Computed values

According to DFT (r2SCAN), WMoRu4Cu2 [Amm2] has an average DOS within approximately ±0.2 eV of the Fermi level of 0.884 states/eV per atom. According to HSE06+D3(BJ), TaPt2S3Se3 [P3m1] (ε_[1-100] = -2.4%, uniaxial) has an average DOS within approximately ±0.2 eV of the Fermi level of 0.187 states/eV per atom, a strain energy Es of 4.753 meV/atom and a uniaxial stress (tension positive) of -3.430 GPa. According to r2SCAN+rVV10, PtNi2Al3 [P4/mmm] has an average DOS within approximately ±0.2 eV of the Fermi level of 0.368 states/eV per atom. At the rev-vdW-DF2 level, Au3Mn2 [I4/mmm] (remark: not the ground state) shows an average DOS within approximately ±0.2 eV of the Fermi level of 0.476 states/eV per atom, a spin polarization near EF of -32.25 % and a maximum local spin moment of 3.751 μ_B. According to hybrid DFT (HSE06), NiCuSn4 [P4/mmm] ([110]–[001] shear strain: +1.2%) has an average DOS within approximately ±0.2 eV of the Fermi level of 0.341 states/eV per atom, a strain energy Es of 0.225 meV/atom and a shear stress τ of 0.293 GPa. At the DFT (LDA) level, TaMoSe2Te2 [P3m1] (-0.8% biaxial strain in the (0001) plane) shows an average DOS within approximately ±0.2 eV of the Fermi level of 0.509 states/eV per atom. At the DFT-PBEsol level, HfTi3Mo2Pt2 [I4mm] (-1.2% biaxial strain in the (110) plane) shows an average DOS within approximately ±0.2 eV of the Fermi level of 0.665 states/eV per atom, a strain energy Es of 3.840 meV/atom and an average in-plane stress (tensile positive) of -3.375 GPa. According to DFT (r2SCAN), Cu2ZrP2 [P-3m1] has an average DOS within approximately ±0.2 eV of the Fermi level of 0.122 states/eV per atom. At the DFT (r2SCAN) level, Mg4La [I4/m] shows an average DOS within approximately ±0.2 eV of the Fermi level of 0.427 states/eV per atom, a ħω_p (directional average) of 3.156 eV, an in-plane Drude plasma frequency of 3.016 eV, a c-axis unscreened plasma energy of 3.420 eV, a direction-averaged ρλ of 23.65 10⁻¹⁶ Ω m² and a resistivity–mean free path product in the basal plane of 24.75 10⁻¹⁶ Ω m². According to DFT-PBEsol, Ga5N3P2 [R3m] has an average DOS within approximately ±0.2 eV of the Fermi level of 0.051 states/eV per atom. According to MS1, TaRuAl [P-62m] has an average DOS within approximately ±0.2 eV of the Fermi level of 0.492 states/eV per atom. At the MS-PBEl level, CuCoZnGa [F-43m] shows an average DOS within approximately ±0.2 eV of the Fermi level of 0.236 states/eV per atom, an average vF of 8.847 10⁵ m/s, a spin polarization near EF of 4.29 % and a maximum local spin moment of 1.455 μ_B. At the SCAN level, Ta2WCN2 [Amm2] shows an average DOS within approximately ±0.2 eV of the Fermi level of 0.068 states/eV per atom. According to DFT (LDA), TiNbAu [P4/nmm] (+0.8% uniaxial strain along [100]) has an average DOS within approximately ±0.2 eV of the Fermi level of 0.923 states/eV per atom. At the DFT-PBEsol level, V3Mo2 [R-3m] (under 6 GPa) shows an average DOS within approximately ±0.2 eV of the Fermi level of 0.822 states/eV per atom. According to DFT-PBEsol, AlB2-type zirconium diboride [P6/mmm] (ε_[1-100] = -0.8%, uniaxial) has an average DOS within approximately ±0.2 eV of the Fermi level of 0.100 states/eV per atom, a strain energy Es of 1.132 meV/atom and a uniaxial stress (tension positive) of -4.521 GPa. At the DFT (r2SCAN) level, ordered ZrAl0.5In0.5 [Pmmm] shows an average DOS within approximately ±0.2 eV of the Fermi level of 0.653 states/eV per atom, an average vF of 4.361 10⁵ m/s, a ħω_p (directional average) of 4.882 eV and a direction-averaged ρλ of 11.78 10⁻¹⁶ Ω m². According to vdW-DF3-opt2, LaMo2Si2C [P4/mmm] has an average DOS within approximately ±0.2 eV of the Fermi level of 0.497 states/eV per atom. At the optB88-vdW level, Y2ScInO [P4/mmm] shows an average DOS within approximately ±0.2 eV of the Fermi level of 0.705 states/eV per atom. According to DFT (LDA), Al2NiSi [P63/mmc] (on the lattice of Mg2NiSi) has an average DOS within approximately ±0.2 eV of the Fermi level of 0.650 states/eV per atom. At the DFT (r2SCAN) level, CaTiZnGa [F-43m] (fixed CaScZnGa cell) shows an average DOS within approximately ±0.2 eV of the Fermi level of 0.698 states/eV per atom, an average vF of 2.683 10⁵ m/s, a spin polarization near EF of 58.72 %, a maximum local spin moment of 1.239 μ_B, a ħω_p (directional average) of 3.202 eV and a direction-averaged ρλ of 28.11 10⁻¹⁶ Ω m². According to hybrid DFT (HSE06), VNiSi [C2/m] has an average DOS within approximately ±0.2 eV of the Fermi level of 0.436 states/eV per atom. At the r2SCAN+rVV10 level, SnCdS2 [Pmmm] shows an average DOS within approximately ±0.2 eV of the Fermi level of 0.152 states/eV per atom and an average vF of 7.506 10⁵ m/s. At the hybrid DFT (HSE06) level, La3Zn2Ga [P4/mmm] (+1.5% (100) biaxial strain) shows an average DOS within approximately ±0.2 eV of the Fermi level of 0.873 states/eV per atom, a strain energy Es of 2.159 meV/atom and an average in-plane stress (tensile positive) of 0.954 GPa. According to BEEF-vdW, Cr2Ir [Cmcm] ([100]–[010] shear strain: +2.25%) has an average DOS within approximately ±0.2 eV of the Fermi level of 1.251 states/eV per atom, a strain energy Es of 2.900 meV/atom and a shear stress τ of 3.175 GPa. At the DFT (r2SCAN) level, BaLaTe2 [P4/mmm] shows an average DOS within approximately ±0.2 eV of the Fermi level of 0.463 states/eV per atom and an average vF of 5.805 10⁵ m/s. At the DFT (LDA) level, ZrPt2Cu [I4/mmm] (fixed TiPt2Cu cell) shows an average DOS within approximately ±0.2 eV of the Fermi level of 0.348 states/eV per atom and an average vF of 5.956 10⁵ m/s. According to SOGGA, BaCuAl6 [P4/mmm] has an average DOS within approximately ±0.2 eV of the Fermi level of 0.270 states/eV per atom. According to LDA (VWN), Au3Al [P4/mmm] has an average DOS within approximately ±0.2 eV of the Fermi level of 0.339 states/eV per atom. According to AM05, In4Co [I4/m] (on the lattice of Mg4Co) has an average DOS within approximately ±0.2 eV of the Fermi level of 0.692 states/eV per atom. According to v2-sregTM, PtTiTe3S [P3m1] (fixed PtPdTe3S cell) has an average DOS within approximately ±0.2 eV of the Fermi level of 0.605 states/eV per atom, a spin polarization near EF of 72.02 % and a maximum local spin moment of 0.357 μ_B. At the DFT (r2SCAN) level, RhPdO2 [R-3m] shows an average DOS within approximately ±0.2 eV of the Fermi level of 0.145 states/eV per atom.